First-principles data

Rb$_2$HfIBr$_5$ [No. 107], +1.5% shear strain between [110] and [001] / r²SCAN (remark: without LO-TO splitting) / highest optical phonon frequency at Γ: 200 cm-1
Ru2AlGa [P4/mmm] / PET-OMAD-S (machine-learned potential) / shear sound speed (polycrystalline): 3.177 km s⁻¹ / Θ$_D$ (elastic): 446.8 K
Sc2CH2 [P-3m1], +1% biaxial strain in the (0001) plane / HSE / theoretical bandgap energy: 0.0 eV
Sr$_2$PtCu$_3$ [No. 166] / HSE (remark: without LO-TO splitting) / highest optical phonon frequency at Γ: 156 cm-1
TiNb$_2$Mo$_3$ [No. 35], +2.4% biaxial strain in the (100) plane / vdW-DF2 / mean atomic volume: 18 Å^3/atom
SnBr$_3$ [No. 12] / HSE06+D3 / mean atomic volume: 44 Å^3/atom
MgMn$_2$O$_3$ [No. 71], on the lattice of MgCu2O3 / GGA-PBEsol / net magnetic moment μ: 1.5 μB per atom
NiPSe [No. 31] / PBEsol+SOC / density of electronic states g(E) within roughly 0.2 eV on either side of the Fermi level: 0.560 states/eV per atom